Calculated properties

formula; symmetry; system; method; remark; result
PdAgSb4; P4/mmm; -; r2SCAN+rVV10; -; near-Fermi-level density of states (DOS, window half-width ≈ 0.2 eV) 0.404 states/eV per atom
Pt3CuAl4; Pmmm; -; HSE06; -; near-Fermi-level density of states (DOS, window half-width ≈ 0.2 eV) 0.174 states/eV per atom
CoSnAl2; Cmcm; on the lattice of CoGaAl2; r2SCAN+rVV10; -; near-Fermi-level density of states (DOS, window half-width ≈ 0.2 eV) 0.391 states/eV per atom
Fe3CoSi4; R3; +3.6% biaxial strain in the (0001) plane, other dimensions held; PBEsol; -; "near-Fermi-level density of states (DOS, window half-width ≈ 0.2 eV) 0.696 states/eV per atom; spin polarization near the Fermi level -35.00 %; largest atomic spin magnetic moment 0.948 μB; E(ε) − E(0) 40.30 meV/atom; average in-plane normal stress (+ tensile, − compressive) 15.61 GPa"
RuCoNi2Al6; P3m1; -; HSE12; -; near-Fermi-level density of states (DOS, window half-width ≈ 0.2 eV) 0.316 states/eV per atom
Lu3Co2Zn; P4/mmm; -; GAM; -; "near-Fermi-level density of states (DOS, window half-width ≈ 0.2 eV) 0.753 states/eV per atom; spin polarization near the Fermi level -13.04 %; largest atomic spin magnetic moment 1.040 μB"
Ru6PtPd; Fm-3m; on the lattice of Fe6PtPd; AM05; -; near-Fermi-level density of states (DOS, window half-width ≈ 0.2 eV) 0.912 states/eV per atom
Ba2WTiO6; Fm-3m; on the lattice of Sr2WTiO6; TM; -; near-Fermi-level density of states (DOS, window half-width ≈ 0.2 eV) 0.282 states/eV per atom
RhNiZnGa; F-43m; +3.6% biaxial strain in the (110) plane, other dimensions held; PBEsol; -; "near-Fermi-level density of states (DOS, window half-width ≈ 0.2 eV) 0.533 states/eV per atom; mean magnitude of the group velocity on the Fermi surface 4.404 10⁵ m/s; E(ε) − E(0) 38.20 meV/atom; average in-plane normal stress (+ tensile, − compressive) 12.33 GPa"
MnFe5Al4; P4/mmm; -; HISS; doubtful: it relaxed to a cell whose proportions differ from the given one's by over 8%; "near-Fermi-level density of states (DOS, window half-width ≈ 0.2 eV) 0.187 states/eV per atom; spin polarization near the Fermi level -5.70 %; largest atomic spin magnetic moment 4.164 μB"
B5PN2Sb2; Imm2; -; mBEEF; -; near-Fermi-level density of states (DOS, window half-width ≈ 0.2 eV) 0.061 states/eV per atom
Au3In; Pmmn; -; r2SCAN+SOC; -; near-Fermi-level density of states (DOS, window half-width ≈ 0.2 eV) 0.304 states/eV per atom